First-principles data

MACE-MPA-0 (machine-learned potential) predicts that tetragonal TiW2CrN2 in P4mm has an atomic volume of 11 Å3/atom.
GGA-PBEsol predicts that rhombohedral Cs5AuAs2 in R-3m has an atomic volume of 38 Å3/atom.
DFT-LDA predicts that the (10-10) surface of HgZnO2 in R-3m (5.5 Å film) has a vacuum work function of 4.9 eV.
GGA-PBEsol gives the orthorhombic YAsSe (010) surface in Pnma (3.9 Å film) a ⟨dNN⟩ of 2.677 angstrom, a height difference between the highest and lowest nuclei in the film of 3.281 angstrom and a closest atom–atom distance of 2.583 angstrom.
HLE17 gives a neutral Fr interstitial in Fr4AuCl3 in Cmmm (32-atom cell) (remark: doubtful) a net spin magnetization integrated over the cell of 1 Bohr magnetons.
PET-OMAD-S (machine-learned potential) gives tetragonal SrMg2PtIn in I4mm an elastic stiffness coefficient c44 of 24.46 GPa, a Poisson's ratio (Hill) of 0.336, a longitudinal wave velocity of the polycrystalline aggregate of 3.404 km s⁻¹, a shear sound speed (polycrystalline) of 1.692 km s⁻¹ and a Debye temperature from elastic constants of 195.4 K.
GGA-PBEsol predicts that the point defect Sc_Cd in tetragonal cadmium diarsenide (CdAs2) in I4122 (1 in 8) has a substitutional energy of -0.9 eV.
HSE gives TiRu3Al2 in P4/mmm (remark: doubtful: it includes the strain energy of another functional's geometry) a formation energy of -0.9 eV/atom.
HSE gives the tetragonal TaNb2C3 (100) surface in P4/nmm (9.4 Å film) a calculated bandgap of 0.0 eV.
r²SCAN predicts that the neutral point defect V_Ni (site 3 of 3) in monoclinic CoPt3Ni2 in C2/m (36-atom cell) has a max. atomic spin moment ms of 2.224 Bohr magnetons.
GGA-PBEsol predicts that a sheet of InSiS3 has an EA of 4.4 eV.
r²SCAN+SOC gives the tetragonal Y4AsTe3 (100) surface in I4/mmm (15.0 Å film) a DOS near EF (about ±0.2 eV) of 0.441 states/eV per atom.
HSE12s gives the tetragonal CoAu5 (101) surface in P4/mmm (11.1 Å film) a calculated bandgap of 0.0 eV.
DFT-LDA predicts that the neutral point defect Vac_Sb (next to 8 Ti and 2 V) in monoclinic Ti10VSb5 in C2 (32-atom cell, from the pure elements) (remark: doubtful: it includes the strain energy of another functional's geometry) has a formation enthalpy of 4.6 eV.
r²SCAN+rVV10 predicts that hexagonal Ca3Ag3PSb2 in P-62m has a calculated bandgap of 0.0 eV.
rev-vdW-DF2 gives a (110) film of WCu4Al3 (about 8 Å thick, with Ta for the outermost Al) a vacuum work function of 4.5 eV.
r²SCAN gives the monoclinic Mg2IrZn2 (001) surface in C2/c (6.6 Å film) (remark: doubtful) a DOS near EF (about ±0.2 eV) of 0.291 states/eV per atom.
GGA-PBEsol predicts that the monoclinic La6CO5 (010) surface in C2/m (5.5 Å film) has a vacuum work function of 2.1 eV.
HSE gives the (110) surface of Hf3Co2Cu in P4/mmm (4.4 Å film) a DOS near EF (about ±0.2 eV) of 0.686 states/eV per atom.
HISS predicts that the (100) surface of Ba2UCuO6 in I4/m (8.5 Å film) (remark: doubtful: the result may have an error that comes from the set-up or the analysis) has a max. atomic spin moment ms of 0.659 Bohr magnetons.
r²SCAN+D4 gives the neutral point defect H_i in monoclinic Ga5AlAs2Sb4 in Cm (36-atom cell, from the pure elements) a formation enthalpy of 1.3 eV.
GGA-PBEsol gives a (100) film of FePt2Ni8 (about 12 Å thick (on the ordered crystal's own axes), with Mn for the outermost Pt) a vacuum work function of 4.1 eV.
r²SCAN gives the (010) surface of HfNb2Sn in P21/m (5.4 Å film) a specific surface energy of 2.1 J/m2.
r²SCAN gives the orthorhombic KTlSe3 (110) surface in Cmc21 (6.0 Å film) a specific surface energy of 0.2 J/m2.
DFT-LDA gives the monoclinic SrScCuTe3 (010) surface in P21/m (8.4 Å film) an EA of 3.8 eV.
GFN1-xTB (tight binding) gives GeSi2N4 in Pm an atomic volume of 12 Å3/atom.
GGA-PBEsol predicts that the orthorhombic FePd3Cu (001) surface in Cmcm (7.7 Å film) has a specific surface energy of 2.0 J/m2.
HSE predicts that the orthorhombic TiWB2 (110) surface in Amm2 (5.5 Å film) has a calculated bandgap of 0.0 eV.
r²SCAN predicts that the neutral point defect Ge_Sn in tetragonal Sr2SnGe2 in P4/mbm (30-atom cell) (remark: doubtful: the cell's symmetry or starting geometry may have kept it from a lower structure) has a mean outward displacement of first-shell atoms from the defect site of -0.034 angstrom and a maximum host-atom displacement of 0.036 angstrom.
GGA-PBEsol predicts that orthorhombic Ti3Co8Al in Pmmm has an atomic volume of 11 Å3/atom.
GGA-PBEsol gives Cl substituting for Br in a sheet of ZrS2Br2 (6.25% Cl) (remark: doubtful: the result may have an error that comes from the set-up or the analysis) a valence band maximum below the vacuum level of 6.1 eV.
PBEsol+D3 predicts that the point defect Sb_P (8-fold site) in orthorhombic Sr2HgP2 in Cmc21 (1 in 12) (remark: doubtful: it includes the strain energy of another functional's geometry) has a substitutional energy of 0.4 eV.